We ran DFT-HSE06 on substitutional Mg on the Ca site (Mg_Ca) (site 1 of 2) in Ca₂Al₃Si₄ (P2₁, #4) (1 in every 8 substituted) and found that its electronic density of states near the Fermi level (within about 0.4 eV) is 0.279 states/eV per atom. When a neutral Mo antisite on the Ta site (Mo_Ta) in Ta₂NbMoSe₈ (P-6m2, #187) (simulation box of 36 atoms) is calculated with rev-vdW-DF2, the electronic density of states near the Fermi level (within about 0.4 eV) is 0.536 states/eV per atom. When Ca2Zn4Ga3Al (P-4m2) is calculated with DFT-PBEsol, the electronic density of states near the Fermi level (within about 0.4 eV) is 0.337 states/eV per atom. We ran DFT-r2SCAN on a neutral Hf antisite on the Ir site (Hf_Ir) (site 2 of 4) in Sc₂HfIr₉ (P4/mmm, #123) (simulation box of 24 atoms) and found that its electronic density of states near the Fermi level (within about 0.4 eV) is 0.743 states/eV per atom. When Cr substituting for Zr in rock-salt ZrN (Fm-3m) (6.25% Cr) is calculated with DFT-HSE06, the electronic density of states near the Fermi level (within about 0.4 eV) is 0.270 states/eV per atom, the spin polarization ratio near the Fermi energy is 1.11 % and the maximum site-projected spin moment is 2.605 μB. We ran DFT-HSE06 on substitutional P on the B site (P_B) in hR24-tungsten triboride (1 in every 24 substituted) and found that its electronic density of states near the Fermi level (within about 0.4 eV) is 0.117 states/eV per atom. We ran optB88-vdW on a neutral Ag antisite on the Pt site (Ag_Pt) in PtAgF₆ (R-3, #148) (simulation box of 32 atoms) and found that its electronic density of states near the Fermi level (within about 0.4 eV) is 0.530 states/eV per atom. When a neutral Mg antisite on the Au site (Mg_Au) in Mg₂Au (Pnma, #62) (simulation box of 24 atoms) is calculated with DFT-PBEsol, the electronic density of states near the Fermi level (within about 0.4 eV) is 0.342 states/eV per atom.